| Compound | Space group | Functional | Theoretical maximum gap around the Fermi energy [eV] | Theoretical occupied-unoccupied gap [eV] |
|---|---|---|---|---|
| Hg2Mg2SeTe3 | Pmm2 | DFT-PBE | 0.432 | 0.432 |